First-principles data

When the (010) face of orthorhombic ordered Mg0.25Hg0.75Te in Pmn2_1, orthorhombic (Hg2Te2-terminated, with MgHgTe2 beneath, from the bulk band edges) is calculated with HSE06 hybrid DFT, the valence band maximum below the vacuum level is 5.6 eV.
When the (010) face of orthorhombic PdK2Se2 in Immm, orthorhombic (Se-terminated, with K2Pd beneath, from the bulk band edges) is calculated with r2SCAN+rVV10, the valence band maximum below the vacuum level is 5.3 eV.
When the (021) surface of GdBiO4 in C2/c (ending in half a plane of O over O, half a plane of O and O, from the bulk band edges) is calculated with r2SCAN meta-GGA, the valence band maximum below the vacuum level is 6.5 eV.
When the (110) face of tetragonal ordered GaSb0.5P0.5 in I-42d, tetragonal (Ga-terminated, with SbP beneath, from the bulk band edges) is calculated with HSE06 hybrid DFT, the valence band maximum below the vacuum level is 5.2 eV.